First-principles data

## monoclinic hafnium oxide (P2_1/c, #14), hydrogen interstitial paired with the hydrogen interstitial, spin-polarized, total moment 0 μB at charge state 0 and 1 μB at charge state -1
r²SCAN results
remark: one charge is never the lowest (negative U); one charge would lose its carrier to a band; such values missed their lab check
energy released on relaxing charge state 0 from the equilibrium geometry of charge state -1 to its own: 1.43 eV

## disilicon dinitride oxide (Cmc2_1, #36), silicon vacancy, μ_tot(q = -2) = 0 μB, μ_tot(q = -3) = 1 μB, q = -3 in a metastable atomic configuration
DD-r²SCAN results
remark: a lower electronic state was found; such values missed their lab check
energy released on relaxing charge state -2 from the equilibrium geometry of charge state -3 to its own: 2.84 eV
energy released on relaxing charge state -3 from the equilibrium geometry of charge state -2 to its own: 3.82 eV

## 4H-silicon carbide, silicon self-interstitial, μ_tot(q = +4) = 0 μB, μ_tot(q = +3) = 1 μB, q = +4 in a metastable atomic configuration
HSE results
remark: one charge is never the lowest (negative U); an unsure charge correction; such values missed their lab check
energy released on relaxing charge state +4 from the equilibrium geometry of charge state +3 to its own: 0.34 eV
mean number of phonons emitted (Huang–Rhys factor) on relaxing in charge state +4 from the charge +3 geometry: 6.5
effective phonon frequency ħΩ for charge state +4 in the +4/+3 configuration coordinate diagram: 44 meV
energy released on relaxing charge state +3 from the equilibrium geometry of charge state +4 to its own: 0.38 eV
mean number of phonons emitted (Huang–Rhys factor) on relaxing in charge state +3 from the charge +4 geometry: 6.7
effective phonon frequency ħΩ for charge state +3 in the +4/+3 configuration coordinate diagram: 48 meV

## diamond cubic Si (Fd-3m), Au on Si's site next to interstitial H, net spin 1 μB at charge +1 and 2 μB at charge 0
HISS results
remark: the spin is unsure; such values missed their lab check
energy released on relaxing charge state +1 from the equilibrium geometry of charge state 0 to its own: 0.11 eV
mean number of phonons emitted (Huang–Rhys factor) on relaxing in charge state +1 from the charge 0 geometry: 4.7
effective phonon frequency ħΩ for charge state +1 in the +1/0 configuration coordinate diagram: 23 meV
energy released on relaxing charge state 0 from the equilibrium geometry of charge state +1 to its own: 0.11 eV
mean number of phonons emitted (Huang–Rhys factor) on relaxing in charge state 0 from the charge +1 geometry: 4.9
effective phonon frequency ħΩ for charge state 0 in the +1/0 configuration coordinate diagram: 23 meV

## beta-Si3N4 (P63/m), interstitial Rh, net spin 0 μB at charge -1 and 1 μB at charge -2
HSE results
remark: one charge is never the lowest (negative U); such values missed their lab check
energy released on relaxing charge state -1 from the equilibrium geometry of charge state -2 to its own: 1.00 eV
mean number of phonons emitted (Huang–Rhys factor) on relaxing in charge state -1 from the charge -2 geometry: 24
effective phonon frequency ħΩ for charge state -1 in the -1/-2 configuration coordinate diagram: 36 meV
effective phonon frequency ħΩ for charge state -2 in the -1/-2 configuration coordinate diagram: 39 meV
full width at half maximum of the emission band at 0 K for hole capture at charge -2: 0.54 eV

## InGaZnO4 (P2/m), Zn on Ga's site, with its cations ordered, net spin 1 μB at charge 0 and 0 μB at charge -1
HISS results
remark: such values missed their lab check
energy released on relaxing charge state 0 from the equilibrium geometry of charge state -1 to its own: 1.06 eV
mean number of phonons emitted (Huang–Rhys factor) on relaxing in charge state 0 from the charge -1 geometry: 31
effective phonon frequency ħΩ for charge state 0 in the 0/-1 configuration coordinate diagram: 29 meV
energy released on relaxing charge state -1 from the equilibrium geometry of charge state 0 to its own: 1.31 eV
mean number of phonons emitted (Huang–Rhys factor) on relaxing in charge state -1 from the charge 0 geometry: 36
effective phonon frequency ħΩ for charge state -1 in the 0/-1 configuration coordinate diagram: 33 meV

## low quartz (silica), boron at the silicon position paired with the hydrogen interstitial, spin-polarized, total moment 1 μB at charge state +1 and 0 μB at charge state 0
HISS results
remark: from an extrapolated curve; such values missed their lab check
energy released on relaxing charge state +1 from the equilibrium geometry of charge state 0 to its own: 1.66 eV

## wurtzite GaN (P63mc), Sc on Ga's site next to a vacancy of Ga, net spin 3 μB at charge 0 and 2 μB at charge -1
HSE results
remark: the spin is unsure; such values missed their lab check
energy released on relaxing charge state 0 from the equilibrium geometry of charge state -1 to its own: 0.51 eV
mean number of phonons emitted (Huang–Rhys factor) on relaxing in charge state 0 from the charge -1 geometry: 13
effective phonon frequency ħΩ for charge state 0 in the 0/-1 configuration coordinate diagram: 32 meV
energy released on relaxing charge state -1 from the equilibrium geometry of charge state 0 to its own: 0.54 eV
mean number of phonons emitted (Huang–Rhys factor) on relaxing in charge state -1 from the charge 0 geometry: 13
effective phonon frequency ħΩ for charge state -1 in the 0/-1 configuration coordinate diagram: 34 meV